| Formula | Space group | Functional | Remark | ω_max(Γ) [cm⁻¹] |
|---|---|---|---|---|
| Ba1 Bi1 Hg1 K1 | F-43m, no. 216 | r2SCAN | without LO-TO splitting | 117 |